Relaxed structures from a DFT study of interstitial H in amorphous In-Ga oxide (In:Ga = 3:1)

They can include metastable forms and reference structures, such as a clean host or a free molecule. Learned potentials proposed many of the starting structures, and made any amorphous part.

A periodic cell (Ga18HIn54O108, charge +1), relaxed in r2SCAN:
181
Lattice="13.2629 0 0 0 13.2629 0 0 0 13.2629" pbc="T T T"
In 10.636 12.726 0.046
O 1.557 1.291 0.116
O 8.625 6.044 0.099
O 4.338 10.041 0.077
O 9.184 1.241 0.195
Ga 7.405 1.539 0.432
O 5.214 7.499 0.418
O 10.651 8.829 0.548
O 0.663 4.258 0.71
O 4.033 12.704 0.78
O 12.387 11.678 0.905
O 7.725 9.112 1.006
In 7.36 4.814 1.133
O 1.001 9.28 1.071
In 2.57 10.776 1.128
O 9.498 11.409 1.177
In 10.422 2.485 1.319
In 12.04 5.239 1.375
In 4.068 6.073 1.434
In 9.136 7.622 1.547
O 2.106 6.742 1.566
O 6.399 11.393 1.58
In 5.566 9.24 1.66
O 2.792 2.914 1.763
O 5.468 4.618 1.846
In 11.26 10.254 2.043
O 6.724 1.407 2.149
In 1.912 0.998 2.168
O 8.722 3.634 2.266
O 10.589 6.345 2.347
O 11.804 3.465 2.385
In 5.466 13.026 2.437
In 1.481 4.579 2.611
In 8.149 10.642 2.64
O 1.626 12.115 2.586
In 0.629 7.976 2.713
O 7.8 6.362 2.764
In 4.568 3.056 2.879
O 3.698 10.188 2.9
O 13.242 6.038 3.098
O 4.61 7.569 3.098
O 9.688 9.209 3.157
O 3.737 0.698 3.283
O 0.118 0.976 3.284
O 10.113 1.458 3.255
O 11.357 11.973 3.311
Ga 13.138 12.416 3.378
O 3.352 4.794 3.564
O 6.646 9.345 3.582
O 12.479 9.299 3.568
In 9.471 5.27 3.696
In 7.943 2.302 3.799
Ga 10.014 13.027 4.025
In 6.477 7.187 4.059
Ga 3.496 8.668 4.12
In 3.279 11.971 4.07
O 8.41 12.142 4.064
In 12.04 2.354 4.218
O 0.631 3.694 4.331
O 1.683 8.707 4.33
O 5.776 2.543 4.438
O 5.509 11.972 4.369
O 10.975 4.208 4.886
In 10.791 8.606 4.871
O 8.259 4.075 5.026
O 0.345 11.739 5.047
In 12.696 5.391 5.106
O 5.698 5.498 5.132
Ga 5.977 10.22 5.073
Ga 3.855 5.317 5.235
Ga 0.311 9.864 5.222
O 9.736 6.791 5.287
O 8.329 1.209 5.499
O 10.927 0.193 5.591
O 4.375 9.432 5.572
O 12.638 7.394 5.67
O 3.315 6.997 5.765
In 7.081 12.823 5.797
O 2.673 1.43 5.93
O 6.726 7.904 5.997
O 2.834 11.801 5.991
O 11.889 10.053 6.134
In 4.721 2.005 6.158
In 1.427 3.101 6.209
Ga 6.884 4.599 6.18
O 12.611 2.447 6.312
O 3.577 3.925 6.427
O 9.435 9.32 6.536
O 6.949 10.774 6.495
In 9.792 4.158 6.624
In 1.314 7.377 6.595
O 0.977 5.212 6.672
In 12.254 12.201 6.705
H 11.001 6.267 6.804
O 1.308 9.448 6.818
O 5.453 0.257 6.897
Ga 9.696 0.773 6.937
In 8.524 7.427 6.932
Ga 2.323 0.001 6.965
In 4.914 7.747 7.012
O 6.26 3.236 7.26
O 8.6 12.614 7.348
O 8.126 5.328 7.4
O 11.249 5.522 7.39
Ga 8.601 10.769 7.398
In 3.024 10.389 7.508
O 0.61 0.072 7.697
O 9.434 2.478 7.76
O 5.282 6.008 8.058
In 11.264 9.368 8.066
O 11.136 0.247 8.173
In 12.539 1.87 8.297
O 4.589 9.33 8.316
O 1.15 3.045 8.367
In 4.55 4.048 8.388
O 1.92 6.886 8.545
O 3.067 12.388 8.475
Ga 1.235 5.061 8.601
O 9.972 7.546 8.568
O 12.419 11.119 8.635
O 4.027 1.971 8.687
In 4.993 0.002 8.938
In 7.684 2.935 8.92
O 9.651 10.546 8.939
O 12.546 7.969 8.951
O 7.233 8.478 8.977
Ga 11.574 6.382 9.085
O 6.452 11.664 9.229
Ga 6.048 9.873 9.376
O 12.904 5.097 9.513
In 0.95 12.122 9.463
O 1.938 10.198 9.559
O 2.898 4.567 9.667
O 6.644 1.263 9.805
In 6.24 6.164 9.864
Ga 8.762 7.983 9.915
In 10.891 12.072 9.883
In 2.426 2.442 9.984
O 6.045 4.012 9.989
In 1.145 8.203 9.964
O 12.092 2.134 10.295
O 8.12 6.332 10.467
O 1.742 0.56 10.576
O 8.938 3.388 10.558
In 7.623 12.825 10.637
O 9.57 0.202 10.786
O 11.024 6.186 10.884
O 4.612 6.603 11.042
O 5.254 9.506 10.996
O 12.795 12.496 11.002
In 3.309 10.49 11.14
O 4.399 12.328 11.096
Ga 3.082 5.575 11.247
O 1.37 6.318 11.325
In 10.312 2.088 11.395
O 9.533 8.66 11.362
In 5.758 2.465 11.457
O 1.089 3.244 11.556
In 12.897 4.848 11.633
O 13.18 8.933 11.642
In 9.347 5.119 11.671
O 2.745 8.509 11.741
In 0.072 1.237 11.791
O 3.734 2.212 11.794
O 10.751 11.142 11.891
O 7.472 11.2 11.896
In 11.364 7.944 12.058
Ga 4.587 8.168 12.098
In 3.066 0.218 12.3
In 13.052 10.888 12.4
O 6.467 0.538 12.452
O 1.899 11.47 12.463
O 10.956 3.968 12.676
In 8.997 10.105 12.756
In 5.681 11.721 12.83
O 3.318 4.812 12.91
O 11.637 1.257 13.01
O 7.01 3.214 12.98
In 1.268 7.607 13.033
O 12.602 6.553 13.115
Ga 2.144 3.312 13.175

A periodic cell (Ga18HIn54O108, charge +1), relaxed in HSE06:
181
Lattice="13.2629 0 0 0 13.2629 0 0 0 13.2629" pbc="T T T"
In 10.648 12.711 0.041
O 1.565 1.307 0.129
O 8.609 6.014 0.088
O 4.322 10.069 0.08
O 9.195 1.238 0.203
Ga 7.415 1.525 0.437
O 5.189 7.534 0.406
O 10.639 8.817 0.54
O 0.665 4.248 0.775
O 4.041 12.736 0.777
O 12.366 11.627 0.855
O 7.733 9.107 0.996
In 7.372 4.792 1.144
O 1.024 9.24 1.095
In 2.549 10.768 1.135
O 9.502 11.398 1.156
In 10.419 2.455 1.338
In 12.061 5.245 1.392
In 4.068 6.099 1.404
In 9.13 7.611 1.532
O 2.106 6.719 1.569
In 5.577 9.263 1.633
O 6.394 11.393 1.573
O 2.799 2.908 1.799
O 5.467 4.658 1.835
In 11.265 10.247 2.032
In 1.933 0.986 2.176
O 6.766 1.364 2.158
O 8.718 3.614 2.275
O 10.565 6.313 2.312
O 11.779 3.47 2.371
In 5.463 13.03 2.432
In 1.497 4.597 2.642
In 8.157 10.641 2.618
O 1.619 12.107 2.594
In 0.64 7.973 2.738
O 7.813 6.359 2.777
In 4.56 3.128 2.889
O 3.707 10.211 2.887
O 13.239 6.046 3.101
O 4.61 7.574 3.087
O 9.699 9.217 3.141
O 3.728 0.651 3.292
O 0.157 0.983 3.317
O 10.165 1.454 3.277
O 11.39 11.988 3.27
Ga 13.161 12.426 3.428
O 3.35 4.808 3.599
O 6.651 9.342 3.556
O 12.476 9.288 3.572
In 9.486 5.275 3.704
In 7.939 2.298 3.798
In 6.465 7.188 4.039
O 8.436 12.122 4.044
Ga 10.035 13.012 4.017
Ga 3.516 8.698 4.094
In 3.291 11.962 4.07
In 12.071 2.383 4.201
O 1.711 8.724 4.315
O 5.757 2.545 4.411
O 0.632 3.723 4.354
O 5.526 11.977 4.358
O 10.997 4.229 4.9
In 10.789 8.643 4.863
O 8.276 4.069 5.017
Ga 5.991 10.229 5.042
In 12.711 5.414 5.125
O 5.712 5.495 5.128
O 0.335 11.707 5.077
Ga 0.318 9.825 5.244
Ga 3.872 5.323 5.265
O 9.8 6.813 5.28
O 8.327 1.188 5.466
O 4.411 9.418 5.544
O 10.905 0.114 5.613
O 12.73 7.403 5.664
O 3.34 6.988 5.821
In 7.082 12.818 5.784
O 2.678 1.448 5.96
O 6.752 7.872 5.979
O 2.847 11.801 5.987
In 4.726 2.022 6.146
In 1.42 3.1 6.228
Ga 6.906 4.608 6.175
O 11.9 10.02 6.154
O 12.62 2.416 6.304
O 3.594 3.922 6.44
O 9.438 9.329 6.518
O 6.961 10.775 6.465
In 9.802 4.15 6.621
In 1.357 7.36 6.628
O 0.985 5.194 6.701
In 12.256 12.181 6.718
H 10.969 6.266 6.794
O 1.347 9.43 6.821
O 5.471 0.291 6.884
Ga 9.691 0.754 6.932
In 8.555 7.434 6.902
In 4.959 7.756 7.012
Ga 2.325 13.261 6.957
O 6.271 3.258 7.262
O 8.579 12.616 7.342
O 8.159 5.351 7.355
O 11.233 5.538 7.39
Ga 8.605 10.772 7.378
In 3.024 10.401 7.517
O 0.616 0.058 7.696
O 9.403 2.472 7.728
O 5.282 6.021 8.089
In 11.26 9.38 8.082
O 11.136 0.254 8.168
In 12.552 1.846 8.29
O 4.598 9.348 8.281
O 1.139 3.032 8.386
In 4.552 4.049 8.391
O 3.075 12.394 8.466
Ga 1.215 5.051 8.623
O 1.877 6.881 8.586
O 9.955 7.567 8.562
O 12.417 11.133 8.633
O 4.027 1.981 8.7
In 4.995 0.022 8.915
In 7.677 2.905 8.922
O 9.671 10.574 8.907
O 12.521 7.991 8.986
O 7.243 8.544 8.976
Ga 11.559 6.402 9.083
O 6.418 11.688 9.25
Ga 6.028 9.894 9.38
O 12.878 5.105 9.52
In 0.95 12.132 9.462
O 1.928 10.213 9.583
O 2.89 4.559 9.669
O 6.636 1.261 9.812
In 6.214 6.128 9.902
Ga 8.741 7.992 9.91
In 10.88 12.097 9.87
In 2.428 2.44 9.997
O 6.041 3.994 9.992
In 1.127 8.213 9.985
O 12.096 2.101 10.282
O 8.931 3.386 10.547
O 8.091 6.346 10.466
O 1.732 0.567 10.589
O 9.545 0.229 10.743
In 7.611 12.826 10.65
O 10.991 6.207 10.872
O 5.202 9.498 10.974
O 12.796 12.493 10.99
O 4.591 6.58 11.065
O 4.373 12.322 11.122
In 3.285 10.499 11.174
Ga 3.055 5.554 11.257
O 1.356 6.312 11.343
In 10.319 2.092 11.378
O 9.525 8.667 11.353
In 5.76 2.452 11.463
O 1.071 3.252 11.579
In 12.861 4.841 11.619
In 9.338 5.12 11.649
O 13.16 8.925 11.661
In 0.07 1.241 11.794
O 3.747 2.196 11.771
O 2.716 8.51 11.755
O 7.449 11.2 11.899
O 10.715 11.171 11.859
In 11.346 7.936 12.06
Ga 4.557 8.166 12.078
In 3.064 0.23 12.308
O 6.482 0.535 12.449
In 13.041 10.889 12.358
O 1.879 11.469 12.489
O 10.965 3.953 12.599
In 8.988 10.111 12.74
In 5.664 11.74 12.832
O 3.297 4.796 12.918
O 11.634 1.238 12.999
O 6.985 3.194 13.003
In 1.249 7.588 13.046
O 12.586 6.526 13.101
Ga 2.11 3.318 13.21

A periodic cell (Ga18HIn54O108, charge +1), relaxed in r2SCAN:
181
Lattice="13.2629 0 0 0 13.2629 0 0 0 13.2629" pbc="T T T"
O 4.347 10.002 0.117
O 1.485 1.367 0.188
O 9.037 1.032 0.432
O 5.21 7.458 0.418
Ga 7.274 1.464 0.534
O 10.591 8.758 0.555
O 4.032 12.67 0.785
O 0.673 4.218 0.882
O 7.729 9.099 1.003
O 12.334 11.754 0.972
In 7.346 4.737 1.115
O 0.978 9.292 1.121
In 2.584 10.794 1.134
O 9.512 11.342 1.136
In 12.005 5.079 1.201
In 9.064 7.487 1.402
In 10.317 2.276 1.454
In 4.011 6.068 1.454
O 2.026 6.732 1.605
In 5.617 9.186 1.643
O 6.298 11.397 1.613
O 2.898 2.928 1.724
O 5.472 4.671 1.87
In 11.217 10.211 1.923
O 10.536 6.192 2.12
O 6.496 1.375 2.214
O 8.645 3.517 2.265
O 1.528 12.248 2.289
In 1.69 1.28 2.359
O 11.658 3.427 2.372
In 8.065 10.83 2.555
In 5.219 12.954 2.578
In 0.566 7.874 2.745
In 1.43 4.628 2.772
O 7.838 6.319 2.753
In 4.621 3.054 2.851
O 3.576 10.332 3.02
Ga 13.016 12.261 2.987
O 13.029 0.829 3.08
O 4.621 7.655 3.063
O 9.455 9.116 3.289
O 3.494 0.637 3.395
O 10.017 1.383 3.375
O 13.189 5.972 3.425
O 12.325 9.175 3.394
O 11.28 11.737 3.409
O 3.37 4.859 3.551
In 9.56 5.126 3.595
O 6.714 9.345 3.584
H 8.644 8.892 3.781
In 7.902 2.19 3.881
O 0.978 3.034 4.038
In 6.471 7.141 4.032
Ga 3.508 8.746 4.115
In 2.696 12.01 4.101
O 8.443 12.1 4.119
Ga 10.059 12.934 4.1
In 12.105 2.358 4.203
O 1.684 8.621 4.344
O 5.624 12.058 4.443
O 5.766 2.567 4.471
O 0.581 11.602 4.684
O 11.035 4.138 4.869
In 10.897 8.758 4.897
O 8.335 4.01 5.004
Ga 5.969 10.322 5.001
O 5.75 5.442 5.089
O 10.067 6.767 5.061
Ga 3.912 5.315 5.23
Ga 0.41 9.817 5.297
In 12.252 5.782 5.453
O 8.283 1.158 5.647
O 4.483 9.383 5.563
O 10.932 0.147 5.663
O 3.47 7.006 5.784
O 12.743 7.796 5.806
O 2.722 1.457 6.042
O 6.988 7.691 5.981
In 7.095 12.743 5.951
In 1.437 3.129 6.109
Ga 6.959 4.565 6.136
O 12.002 10.281 6.105
O 2.981 11.849 6.08
In 4.752 1.993 6.18
O 12.659 2.424 6.285
O 3.574 3.961 6.439
O 0.909 5.251 6.507
In 1.493 7.378 6.516
O 9.566 9.249 6.503
O 6.968 10.669 6.486
In 9.902 4.01 6.649
In 12.331 12.281 6.745
In 8.872 7.195 6.786
O 1.452 9.459 6.84
O 5.481 0.289 7.018
Ga 9.672 0.659 7.028
In 5.141 7.792 6.977
Ga 2.431 0.03 7.067
O 6.253 3.273 7.265
O 11.231 5.443 7.339
O 8.225 5.216 7.368
Ga 8.548 10.522 7.543
O 8.653 12.433 7.457
In 3.119 10.416 7.573
O 0.665 0.095 7.699
O 9.445 2.384 7.837
In 11.444 9.389 8.005
O 5.35 6.068 8.107
O 11.184 0.257 8.242
In 12.595 1.912 8.285
O 1.205 3.09 8.311
O 4.697 9.337 8.323
In 4.55 4.106 8.378
Ga 1.249 5.067 8.497
O 1.946 6.856 8.487
O 10.046 7.572 8.514
O 3.09 12.413 8.591
O 12.545 11.152 8.662
O 4.055 2.033 8.801
O 7.551 9.095 8.787
In 7.684 2.986 8.897
Ga 11.586 6.362 8.921
In 4.991 0.091 9.047
O 12.595 7.962 8.958
O 9.86 10.458 8.966
O 6.422 11.802 9.335
O 12.942 5.113 9.42
Ga 6.065 10.009 9.414
In 0.992 12.161 9.529
O 1.984 10.194 9.567
O 2.912 4.599 9.675
Ga 8.845 8.2 9.769
O 6.707 1.334 9.857
In 1.182 8.199 9.935
In 10.95 12.052 9.892
In 2.411 2.507 10.033
O 6.042 4.023 10.021
In 6.207 6.118 9.975
O 12.153 2.198 10.281
O 8.108 6.541 10.282
O 8.934 3.485 10.54
O 1.712 0.629 10.63
In 7.652 12.906 10.716
O 11.072 6.251 10.775
O 9.652 0.197 10.962
O 5.292 9.522 11.016
O 4.573 6.642 11.059
O 12.784 12.546 11.065
Ga 3.047 5.608 11.248
In 3.312 10.515 11.161
O 4.345 12.366 11.17
In 10.364 2.226 11.325
O 1.355 6.388 11.294
O 9.516 8.584 11.383
In 5.728 2.468 11.474
In 12.874 4.92 11.496
In 9.357 5.283 11.523
O 1.077 3.332 11.606
O 13.202 8.991 11.653
O 2.748 8.541 11.767
In 0.045 1.307 11.862
O 3.707 2.247 11.857
O 10.795 11.058 11.91
O 7.497 11.25 11.95
In 11.409 7.975 12.003
Ga 4.58 8.198 12.13
In 3.007 0.268 12.408
O 6.428 0.522 12.448
O 11.024 4.098 12.527
In 13.068 10.938 12.456
O 1.888 11.486 12.464
In 8.971 10.047 12.724
O 3.266 4.889 12.928
In 5.654 11.747 12.852
O 11.5 1.321 12.987
O 6.97 3.131 13.026
In 1.249 7.652 13.045
O 12.615 6.564 13.09
In 10.486 12.75 13.141
Ga 2.14 3.357 13.235
O 8.456 6.011 13.218

A periodic cell (Ga18HIn54O108, charge +1), relaxed in HSE06:
181
Lattice="13.2629 0 0 0 13.2629 0 0 0 13.2629" pbc="T T T"
Ga 2.097 3.363 0.022
O 4.331 10.03 0.113
O 1.488 1.353 0.175
O 5.179 7.488 0.408
O 9.054 1.001 0.453
Ga 7.293 1.44 0.546
O 10.587 8.758 0.539
O 12.284 11.751 0.825
O 4.009 12.699 0.8
O 0.67 4.232 0.934
O 7.732 9.085 0.978
In 7.363 4.72 1.119
In 11.969 5.042 1.145
O 0.984 9.259 1.127
In 2.553 10.774 1.133
O 9.518 11.324 1.105
In 4.003 6.096 1.436
In 9.075 7.485 1.393
In 10.309 2.231 1.487
O 2.023 6.733 1.615
In 5.624 9.198 1.617
O 6.292 11.389 1.609
O 2.887 2.865 1.76
O 5.471 4.704 1.835
In 11.264 10.247 1.865
O 10.524 6.15 2.088
O 6.552 1.319 2.231
In 1.763 1.143 2.294
O 11.66 3.404 2.341
O 8.645 3.498 2.272
O 1.471 12.156 2.347
In 8.078 10.818 2.516
In 5.229 12.951 2.585
In 1.402 4.671 2.81
O 7.853 6.316 2.755
In 0.572 7.907 2.771
In 4.594 3.15 2.858
O 3.589 10.316 2.996
O 4.632 7.644 3.051
O 13.169 0.848 3.217
Ga 13.061 12.285 3.217
O 9.448 9.112 3.272
O 3.47 0.515 3.416
O 10.074 1.386 3.407
O 12.294 9.189 3.353
O 11.314 11.782 3.356
O 13.204 6.033 3.468
O 6.726 9.33 3.55
O 3.363 4.875 3.554
In 9.569 5.134 3.596
H 8.635 8.898 3.756
In 7.889 2.194 3.874
In 6.473 7.139 4.013
O 0.914 3.197 4.147
Ga 3.528 8.739 4.097
In 2.726 11.924 4.128
O 8.47 12.059 4.084
Ga 10.057 12.931 4.101
In 12.147 2.42 4.202
O 1.709 8.67 4.337
O 5.721 2.556 4.433
O 5.649 12.038 4.431
O 0.607 11.575 4.812
O 11.045 4.176 4.866
In 10.898 8.799 4.868
O 8.338 4.006 4.99
O 10.117 6.799 5.047
Ga 6.002 10.302 4.975
O 5.758 5.437 5.075
Ga 3.922 5.317 5.237
Ga 0.426 9.758 5.388
In 12.266 5.823 5.453
O 4.528 9.351 5.524
O 8.284 1.119 5.586
O 10.913 0.068 5.687
O 3.475 6.996 5.806
O 12.817 7.835 5.785
In 7.083 12.737 5.936
O 6.993 7.672 5.96
O 2.717 1.482 6.069
Ga 6.979 4.585 6.132
O 12.003 10.266 6.13
O 3.015 11.837 6.105
In 4.742 2.019 6.171
In 1.416 3.143 6.161
O 12.626 2.427 6.315
O 3.584 3.97 6.448
O 9.569 9.258 6.479
O 6.987 10.669 6.462
In 9.92 4.03 6.642
O 0.905 5.27 6.566
In 1.527 7.354 6.568
In 8.895 7.219 6.748
In 12.323 12.265 6.78
O 1.509 9.424 6.887
O 5.495 0.331 6.998
Ga 9.661 0.651 7.015
In 5.16 7.795 6.966
Ga 2.427 0.028 7.051
O 6.266 3.298 7.262
O 8.259 5.256 7.318
O 11.239 5.471 7.327
Ga 8.554 10.535 7.523
O 8.617 12.453 7.452
In 3.125 10.435 7.624
O 0.665 0.087 7.694
O 9.404 2.394 7.783
In 11.43 9.401 8.021
O 5.341 6.08 8.12
O 11.171 0.27 8.244
In 12.596 1.898 8.291
O 1.195 3.092 8.344
O 4.72 9.352 8.286
In 4.555 4.107 8.38
Ga 1.24 5.071 8.531
O 1.938 6.859 8.542
O 10.027 7.588 8.503
O 3.092 12.438 8.591
O 12.549 11.162 8.666
O 4.056 2.045 8.798
O 7.558 9.13 8.807
In 7.678 2.956 8.898
Ga 11.574 6.383 8.915
O 12.589 7.976 8.947
O 9.873 10.504 8.914
In 4.997 0.115 9.016
O 12.924 5.131 9.43
Ga 6.058 10.021 9.417
O 6.389 11.82 9.351
In 0.994 12.178 9.522
O 1.98 10.215 9.599
O 2.915 4.588 9.687
Ga 8.819 8.175 9.767
O 6.7 1.331 9.868
In 10.929 12.078 9.873
In 2.424 2.505 10.047
O 6.049 4.009 10.019
In 6.183 6.097 9.985
In 1.166 8.21 9.952
O 12.154 2.192 10.273
O 8.072 6.536 10.295
O 8.944 3.483 10.525
O 1.704 0.639 10.635
In 7.634 12.897 10.732
O 11.039 6.27 10.758
O 9.619 0.226 10.93
O 5.247 9.497 10.985
O 12.777 12.559 11.03
O 4.565 6.603 11.087
In 3.298 10.513 11.202
O 4.331 12.348 11.194
In 10.369 2.224 11.306
Ga 3.03 5.582 11.269
O 1.353 6.38 11.313
O 9.509 8.593 11.363
In 5.744 2.461 11.485
In 12.87 4.925 11.481
In 9.35 5.28 11.506
O 1.071 3.333 11.634
O 13.177 8.979 11.649
O 3.736 2.22 11.827
O 2.725 8.533 11.781
O 10.735 11.083 11.833
In 0.038 1.308 11.854
O 7.459 11.238 11.948
In 11.388 7.966 12.004
Ga 4.556 8.185 12.106
In 3.015 0.269 12.39
In 13.051 10.94 12.376
O 6.438 0.516 12.457
O 11.045 4.114 12.486
O 1.868 11.481 12.478
In 8.958 10.051 12.698
In 5.634 11.765 12.867
O 11.489 1.328 12.958
O 6.97 3.108 13.047
O 3.246 4.865 12.952
O 12.601 6.546 13.069
In 1.228 7.633 13.059
In 10.506 12.736 13.115
O 8.469 5.982 13.219
